DFT results

r2SCAN+U run on h-Fe3O4 (space group Cmcm, orthorhombic) finished: vibrational free energy at 50 K = 61 meV/atom, vibrational free energy at 100 K = 60 meV/atom, vibrational free energy at 200 K = 52 meV/atom, vibrational free energy at 298 K = 35 meV/atom, vibrational free energy at 600 K = -52 meV/atom, vibrational free energy at 1000 K = -223 meV/atom
r2SCAN run on D022 TaAl3 (space group I4/mmm, tetragonal) finished: vibrational free energy at 50 K = 47 meV/atom, vibrational free energy at 100 K = 46 meV/atom, vibrational free energy at 200 K = 35 meV/atom, vibrational free energy at 298 K = 15 meV/atom, vibrational free energy at 600 K = -86 meV/atom, vibrational free energy at 1000 K = -278 meV/atom
r2SCAN+U run on MgNi2O4 (space group I41/a) finished: vibrational free energy at 50 K = 75 meV/atom, vibrational free energy at 100 K = 75 meV/atom, vibrational free energy at 200 K = 69 meV/atom, vibrational free energy at 298 K = 57 meV/atom, vibrational free energy at 600 K = -14 meV/atom, vibrational free energy at 1000 K = -162 meV/atom
r2SCAN run on AgCu2VSe4 (space group P-42m) finished: vibrational free energy at 50 K = 30 meV/atom, vibrational free energy at 100 K = 25 meV/atom, vibrational free energy at 200 K = 3 meV/atom, vibrational free energy at 298 K = -29 meV/atom, vibrational free energy at 600 K = -171 meV/atom, vibrational free energy at 1000 K = -419 meV/atom
r2SCAN+rVV10 run on MgGa2Se4 (space group R-3m, rhombohedral) finished: vibrational free energy at 50 K = 31 meV/atom, vibrational free energy at 100 K = 26 meV/atom, vibrational free energy at 200 K = 6 meV/atom, vibrational free energy at 298 K = -25 meV/atom, vibrational free energy at 600 K = -163 meV/atom, vibrational free energy at 1000 K = -405 meV/atom
r2SCAN run on BaNi2Si2 (space group Cmcm, orthorhombic) finished: vibrational free energy at 50 K = 39 meV/atom, vibrational free energy at 100 K = 36 meV/atom, vibrational free energy at 200 K = 19 meV/atom, vibrational free energy at 298 K = -7 meV/atom, vibrational free energy at 600 K = -130 meV/atom, vibrational free energy at 1000 K = -351 meV/atom
r2SCAN run on LaLuO3 (space group Pnma, orthorhombic) finished: vibrational free energy at 50 K = 51 meV/atom, vibrational free energy at 100 K = 48 meV/atom, vibrational free energy at 200 K = 35 meV/atom, vibrational free energy at 298 K = 13 meV/atom, vibrational free energy at 600 K = -94 meV/atom, vibrational free energy at 1000 K = -293 meV/atom
r2SCAN run on Ga7AlO12 (space group P-1) finished: vibrational free energy at 50 K = 75 meV/atom, vibrational free energy at 100 K = 75 meV/atom, vibrational free energy at 200 K = 68 meV/atom, vibrational free energy at 298 K = 54 meV/atom, vibrational free energy at 600 K = -21 meV/atom, vibrational free energy at 1000 K = -175 meV/atom
r2SCAN run on PtCrSnO6 (space group P4_2nm, tetragonal) finished: vibrational free energy at 50 K = 75 meV/atom, vibrational free energy at 100 K = 74 meV/atom, vibrational free energy at 200 K = 67 meV/atom, vibrational free energy at 298 K = 54 meV/atom, vibrational free energy at 600 K = -21 meV/atom, vibrational free energy at 1000 K = -176 meV/atom
r2SCAN run on gamma-CuMoO4 (space group P-1, triclinic) finished: vibrational free energy at 50 K = 69 meV/atom, vibrational free energy at 100 K = 67 meV/atom, vibrational free energy at 200 K = 57 meV/atom, vibrational free energy at 298 K = 40 meV/atom, vibrational free energy at 600 K = -50 meV/atom, vibrational free energy at 1000 K = -223 meV/atom
r2SCAN run on BaZnB2O5 (space group C2, monoclinic) finished: vibrational free energy at 50 K = 94 meV/atom, vibrational free energy at 100 K = 92 meV/atom, vibrational free energy at 200 K = 81 meV/atom, vibrational free energy at 298 K = 64 meV/atom, vibrational free energy at 600 K = -18 meV/atom, vibrational free energy at 1000 K = -178 meV/atom
r2SCAN+U run on HfTaMoO6 (space group P-31c, trigonal) finished: vibrational free energy at 50 K = 68 meV/atom, vibrational free energy at 100 K = 67 meV/atom, vibrational free energy at 200 K = 58 meV/atom, vibrational free energy at 298 K = 42 meV/atom, vibrational free energy at 600 K = -42 meV/atom, vibrational free energy at 1000 K = -209 meV/atom
r2SCAN+rVV10 run on 3R-WSe2 (space group R3m) finished: vibrational free energy at 50 K = 35 meV/atom, vibrational free energy at 100 K = 32 meV/atom, vibrational free energy at 200 K = 16 meV/atom, vibrational free energy at 298 K = -11 meV/atom, vibrational free energy at 600 K = -135 meV/atom, vibrational free energy at 1000 K = -359 meV/atom
r2SCAN run on BiIn2RuO8 (space group Cmmm) finished: vibrational free energy at 50 K = 63 meV/atom, vibrational free energy at 100 K = 62 meV/atom, vibrational free energy at 200 K = 52 meV/atom, vibrational free energy at 298 K = 34 meV/atom, vibrational free energy at 600 K = -55 meV/atom, vibrational free energy at 1000 K = -230 meV/atom
r2SCAN+U run on Y2CrVO8 (space group F222, orthorhombic) finished: vibrational free energy at 50 K = 72 meV/atom, vibrational free energy at 100 K = 70 meV/atom, vibrational free energy at 200 K = 61 meV/atom, vibrational free energy at 298 K = 45 meV/atom, vibrational free energy at 600 K = -40 meV/atom, vibrational free energy at 1000 K = -208 meV/atom
r2SCAN run on LaMnN2 (space group Pmmn, orthorhombic) finished: vibrational free energy at 50 K = 55 meV/atom, vibrational free energy at 100 K = 54 meV/atom, vibrational free energy at 200 K = 43 meV/atom, vibrational free energy at 298 K = 24 meV/atom, vibrational free energy at 600 K = -73 meV/atom, vibrational free energy at 1000 K = -258 meV/atom